Calculated properties

At the ωB97M-V/SMD//B3LYP-D4 with no outer waters level, aqueous [MoO2Cl(OH)(H2O)2] (distorted octahedral, singlet) shows a Mo–Cl Wiberg bond index of 0.58, a smallest Mo–O(oxo) WBI of 1.76, a highest WBI among the Mo–oxo bonds of 1.79, a Wiberg bond index (WBI) between Mo and the hydroxo ligand of 0.78, a minimum Mo–water Wiberg bond order of 0.17 and a Mo–H₂O Wiberg bond order (highest value) of 0.19.